DFT results

Within r2SCAN+rVV10, monoclinic AuAsSe in Cm is found to have a D(EF) with spin-orbit interaction of 0.16 per eV per atom.

tetragonal Gd2Ti2O5Te2 in I4/mmm was studied in r2SCAN+rVV10, where its D(EF) with spin-orbit interaction equals 0.17 per eV per atom.